crystal; symmetry; system; theory; remark; result
gas-phase reaction [Zn(NH2)2]2 → 2 Zn(NH2)2; -; -; a collision-limit estimate on ωB97M-V//PBE0-D3(BJ); not checked against measurements; "log10 of the upper limit to the high-pressure-limit rate constant (s⁻¹) at 200 °C 3.8; log10 of the upper limit to the high-pressure-limit rate constant (s⁻¹) at 300 °C 6.4; log10 of the upper limit to the high-pressure-limit rate constant (s⁻¹) at 400 °C 8.3"
amorphous In-Zn oxide (In:Zn = 1:3); -; "Zn atom (bonded to 5 O; to 4 O without the defect; 3.38 Å from the defect) at an O vacancy (charge +2; the missing O was bonded to 1 In and 3 Zn; nearest metals Zn at 2.0 Å, Zn at 2.3 Å, In at 2.6 Å, Zn at 2.7 Å and Zn at 3.3 Å)"; LAK on r2SCAN geometries; "such values missed their lab check; a learned potential made the glass"; ⁶⁷Zn quadrupole coupling C_Q (eQV_zz/h) 19.4 MHz
gas-phase reaction SiI(NMe2)3 → SiI(NMe2)2 + NMe2; -; -; ωB97M(2)//PBE0-D3(BJ); not checked against measurements; bond dissociation enthalpy at 298 K 405.5 kJ/mol
wurtzite ZnO; -; antimony substituting for zinc (Sb_Zn), 1×10²⁰ cm⁻³ of defects in the +1 charge state, neglecting phonon-carrier scattering; r2SCAN + T-matrix and Boltzmann transport; "this method missed its lab check on dopants that give free carriers; the longest shear waves are probably too slow"; "average defect scattering rate of 0.5 THz phonons from mass contrast alone 0.0095 ns⁻¹; average defect scattering rate of 1 THz phonons from mass contrast alone 0.16 ns⁻¹"
diffusion of the Si self-interstitial along the coincidence interface of tetragonal MoSi2(110) with Ru(0001); -; domain matching at 7:19 surface unit cells, 4.2° twist, Ru carrying strains of 1.6% and 1.3%; PBEsol; "the same calculation in r2SCAN missed its lab check; an idealized interface; metastable, as the host can rebuild around the defect; the defect probably lies lower away from the interface"; defect segregation energy with respect to bulk MoSi2 (negative = bound) -3.37 eV
the aqueous cleavage of the Si-O bond of Si(OSiH3)2(OCH3)-OSiH3 (a cluster model of SiO2) by acid hydrolysis with H3O⁺; -; 3 further explicit waters, etchant at 1 mol/L, associative path; r2SCAN-D4/SMD//B3LYP-D4; "this method missed its lab check; probably too high, as the hydronium must stay beside the bond"; "G_rel of the reactant complex (RC) at 25 °C, with the infinitely separated reactants set to zero 29.6 kJ/mol; relative Gibbs free energy of TS1 (Si-O bond forming and 2 H transfers, 25 °C, separated reactants set to zero) 85.2 kJ/mol; G_rel of the 1st intermediate (adduct, T = 25 °C, referenced to separated reactants) 87.7 kJ/mol; relative free energy at 25 °C of the adduct formed as the second intermediate, with the sum of the isolated reactants set to zero 84.2 kJ/mol; ΔG_TS2 relative to the free reactants (Si-O breaking, T = 25 °C) 85.9 kJ/mol; free energy of the product complex with respect to the isolated reactants at 25 °C 43.9 kJ/mol"
wurtzite ZnO with 4.17% Na on the cation sublattice compensated by V_O on 2.08% of O sites; -; zero stress, one Zn46Na2O47 special quasirandom structure (SQS); r2SCAN+rVV10; not checked against measurements; vL along c at constant D 6.21 km/s
IrSi; Pnma, no. 62; slip on (010) with slip vector [100], slip between adjacent atomic layers 1.63 Å apart, cell setting with b < a < c; PBEsol on r2SCAN geometries; not checked against measurements; γ_usf with in-plane atomic positions held fixed and relaxation along the plane normal 1706 mJ/m²
gaseous CHF2CHF; -; name: 1,2,2-trifluoroethyl radical; ωB97M-V//ωB97X-D3(BJ); -; "contribution of fluorine 2p atomic orbitals to the molecular orbital holding the excess electron in the dissociated anion 81 %; contribution of carbon 2p atomic orbitals to the molecular orbital holding the excess electron in the dissociated anion 11 %; contribution of carbon 2s atomic orbitals to the molecular orbital holding the excess electron in the dissociated anion 5 %; root-mean-square radius of the orbital occupied by the excess electron in the dissociated anion 1.4 Å"
SiH2I2 + HCl → SiH2ClI + HI (gas-phase protonolysis); -; -; ωB97X-D3(BJ); -; "d(Si–Cl) of the new bond in the first product 2.04 Å; Mayer bond index for the Si-Cl bond formed in the first product 1.18; partial atomic charge (Hirshfeld) on Si in product 1 0.30 e; interatomic distance R(H-I) of the newly created bond in the second product 1.61 Å; Mayer's bond order for the new hydrogen-iodine bond in the second-listed product 0.99"
interstitial As at the Σ19 (331)[1-10] symmetric tilt grain boundary in diamond-cubic Si; -; charge 0, one solute atom per 0.97 nm²; DD-PBE0; not checked against measurements; lowest segregation energy, referenced to an interstitial site in bulk Si (negative values favour segregation) -1.83 eV
a-InZnO (In:Zn = 2:1); -; "In atom (neighbours O at 2.02, 2.06, 2.07 and 2.09 Å; nearest metal Zn at 3.16 Å; 2.63 Å from the defect) at an O vacancy (charge +1; the missing O was bonded to 2 In and 2 Zn; nearest metals In at 1.8 Å, Zn at 2.3 Å, Zn at 2.6 Å, In at 2.6 Å and Zn at 3.3 Å)"; HSE06 on r2SCAN geometries; "a learned potential made the glass; it may ionize in a larger cell; this form is never the stable one in HSE06"; "integrated s spin density within the atom's PAW sphere -0.001 electrons; spin-up minus spin-down p occupancy of the atom's PAW sphere -0.002 electrons; nd↑ − nd↓ in the atom's PAW sphere 0.000 electrons"
a vacancy of O at the 180° domain wall on (100) in polar orthorhombic (Pca21) HfO2; -; with the tetragonal pattern kept and the polar layers in register, charge 0, defect at (0.25, 0.75, 0.25) of the non-polar parent's cell, 3-fold O site, one defect per 51 Å² of wall, wall moving with oxygen staying in its cation tetrahedron; r2SCAN on r2SCAN+rVV10 geometries; "not checked against measurements; depends on the cell's width"; intrinsic domain-wall motion barrier (no defect) for the same wall area 0.321 eV
isolated neutral In–Pb atom pair; -; energy: CM frame, scattering: classical, potential: repulsive part, state: lowest found; scalar-relativistic ωB97M-V; not checked against measurements; "momentum-transfer cross section at 100 eV 5.89 Å²; momentum-transfer cross section at 300 eV 3.91 Å²; momentum-transfer cross section at 1000 eV 2.27 Å²; momentum-transfer cross section at 3000 eV 1.27 Å²"
amorphous In-Zn oxide (In:Zn = 1:2); -; "In atom (neighbours O at 2.09, 2.15, 2.20, 2.25, 2.33 and 2.35 Å; nearest metal Zn at 3.20 Å; 3.96 Å from the defect) at interstitial H (charge 0; as H on metal; nearest metals Zn at 1.8 Å, Zn at 2.0 Å, In at 2.2 Å, Zn at 3.1 Å and Zn at 3.1 Å)"; r2SCAN; "a learned potential made the glass; the structure isn't a minimum in HSE06; this method's Ga and In couplings were 30 to 70% too small in two measured radicals; the isotropic part lacks core polarization; this form is never the stable one in HSE06"; "a_iso(¹¹⁵In) -40.7 MHz; smallest-magnitude principal value of the ¹¹⁵In hyperfine tensor -40.5 MHz; intermediate-magnitude principal value of the ¹¹⁵In hyperfine tensor -40.6 MHz; largest-magnitude eigenvalue of the In-115 hyperfine matrix -41.1 MHz"
reaction MoHCp(CO)3* + O* → MoHCp(CO)2* + CO2* on Mo(110); -; -; r2SCAN+rVV10//rev-vdW-DF2; this method puts whole depositions too far uphill; energy of reaction with all species adsorbed separately 0.84 eV